First-principles data

Compound & Space group & System & Method & Remark & Q at fixed vacancy concentration [eV] \\
\hline
RhSi & Pnma & vacancy-mediated aluminum diffusion, Si-site species + V_Si pair, cell setting with b < a < c & PBEsol on r²SCAN geometries & the same calculation in r2SCAN missed its lab check & 0.87 \\
ZrN & Fm-3m & Be migration by the vacancy mechanism, on Zr's site, paired with a vacancy of Zr & PBEsol on r²SCAN geometries & the same calculation in r2SCAN missed its lab check & 3.03 \\
MoN & Pnma & Ta migration by the vacancy mechanism, on Mo's site, paired with a vacancy of Mo, axes b < c < a & PBEsol on r²SCAN geometries & the same calculation in r2SCAN missed its lab check; the perfect host can distort, which makes this less sure; a lower path may be missing & 3.03 \\
Al$_{3}$Ru$_{2}$ & I4/mmm & vacancy-mediated copper diffusion, on the Ru sublattice, in a pair with one Ru vacancy & PBEsol on r²SCAN geometries & the same calculation in r2SCAN missed its lab check; an upper bound & 2.98 \\
MoP & P-6m2 & Ga migration by the vacancy mechanism, on Mo's site, paired with a vacancy of Mo & optB86b-vdW on r²SCAN geometries & the same calculation in r2SCAN missed its lab check; a structure wasn't relaxed in its final electronic state & 3.22 \\
Ta$_{2}$N & P$\bar{3}$1m & vacancy-mediated lanthanum diffusion, on the Ta sublattice, in a pair with one Ta vacancy & RPBE on r²SCAN geometries & the same calculation in r2SCAN missed its lab check & 3.19 \\
ZrB$_{2}$ & P6/mmm & vacancy-mediated potassium diffusion, on the Zr sublattice, in a pair with one Zr vacancy & RPBE on r²SCAN geometries & the same calculation in r2SCAN missed its lab check; may not be converged with the cell's size & 5.18 \\
W$_{2}$C & P$\bar{3}$1m & vacancy-mediated lithium diffusion, on the W sublattice, in a pair with one W vacancy & optB86b-vdW on r²SCAN geometries & the same calculation in r2SCAN missed its lab check & 2.90 \\